First-principles data

Q: What does r2SCAN give for an O atom (bonded to 2 In and 1 Ga; 2.40 Å from the defect) at interstitial H (charge -1; as H on metal; nearest metals Ga at 1.6 Å, Ga at 2.5 Å, In at 2.7 Å, Ga at 3.2 Å and Ga at 3.8 Å) in a-InGaZnO4 (low density, 5.24 g/cc) (remark: not checked against measurements; a learned potential made the glass; usually not the lowest form at this charge; without the cell's charged background, about 0.2 eV higher per unit of positive charge; with the core hole its sign may differ)?
A: The O 1s binding energy shift without final-state effects, relative to the O average in the defect-free film is -0.59 eV and the initial-state contribution to the O 1s binding energy shift, referenced to the same atom with no defect present is -0.09 eV.

Q: What does r2SCAN ΔSCF on r2SCAN+rVV10 geometries give for a C atom (bonded to 3 H and Al) of intact adsorbed AlMe2Cl on bare TiN(100) surface (adsorption density 0.86 nm⁻²) (remark: its lab check passed, but had no case like this)?
A: The binding energy Eb of the carbon 1s level with respect to the Fermi energy after calibration to one experimental line is 284.48 eV.

Q: What does LAK ΔSCF on r2SCAN geometries give for an O atom (neighbours Ga at 1.86 Å (which has 4 O), In at 2.18 Å (6 O), In at 2.18 Å (6 O)) in amorphous In-Ga-Zn oxide (In:Ga:Zn = 4:2:3) (defect-free, quenched sample 5) (remark: not checked against measurements; a learned potential made the glass)?
A: The core-electron binding energy shift ΔCEBE of O 1s from the O mean in the defect-free film is 0.24 eV.

Task: estimate the transition-state theory on HSE06-D3(BJ)//r2SCAN+rVV10 result for the etch step Cl2(g) → Cl (on 1 O) + Cl (on 1 Ti) (Cl2 breaking its Cl-Cl bond) on uncovered (110) surface of TiO2 in the rutile structure (1.15 nm² surface cell) (remark: not checked against measurements; sensitive to the slab's thickness).
Answer: log10 of the rate per empty site in s⁻¹ for gas-phase reactant at 1 Torr crossing the barrier at 25 °C -3.0, log10 of the rate per empty site in s⁻¹ for gas-phase reactant at 1 Torr crossing the barrier at 250 °C -1.0, log10 of the rate per empty site in s⁻¹ for gas-phase reactant at 1 Torr crossing the barrier at 600 °C 0.3, log10 k (k in s⁻¹) at 25 °C, starting from the adsorbed state -2.5, log10 k (k in s⁻¹) at 250 °C, starting from the adsorbed state 3.5 and log10 k (k in s⁻¹) at 600 °C, starting from the adsorbed state 6.8

Q: What does r2SCAN-D4//ωB97X-D3(BJ) give for the electron-attachment-induced cleavage of vapor-phase MoH2F4 into neutral MoH2F3 and the atomic fluorine anion (remark: not checked against measurements)?
A: The thermodynamic threshold energy at 0 K is 0.74 eV.

Task: estimate the HSE06 on r2SCAN+rVV10 geometries result for Sc-substituted m-phase Hf0.5Zr0.5O2 (P21/c) with a Sc cation fraction of 18.8% and a compensating O-vacancy fraction of 4.69% (cell and ions relaxed to zero stress, single Hf13Zr13Sc6O61 SQS cell) (remark: not checked against measurements).
Answer: theoretical bandgap (counting any defect levels) 5.10 eV

Q: What does transition-state theory on rev-vdW-DF2//r2SCAN+rVV10 give for the reaction MoO2Cl2 → MoO2Cl* + Cl* at a full inhibitor layer of 3-hexyne (bound by hexyne → C6H9* + ½ H2; 3.0 per nm²) on clean Pt(111) (in-plane cell area 1.67 nm², pressure of the gas 10 Pa) (remark: not checked against measurements; an unconfirmed saddle; the product can fall back, so it assumes a further step that takes 1 s; with estimated vibrations)?
A: The lg(r_net / s⁻¹) per site, competing pathways excluded, T = 250 °C is -26.0, the lg(r_net / s⁻¹) per site, competing pathways excluded, T = 400 °C is -23.1 and the lg(r_net / s⁻¹) per site, competing pathways excluded, T = 550 °C is -21.2.

Q: What does PBE0-D3(BJ)//ωB97X-D3(BJ) give for gaseous TiCl(OMe)3 (name: chlorotrimethoxotitanium) (remark: not checked against measurements)?
A: The vertical IE is 9.85 eV, the adiabatic ionization energy (AIE) is 9.22 eV, the AEA is 0.90 eV and the vertical detachment energy (VDE) of the anion is 1.67 eV.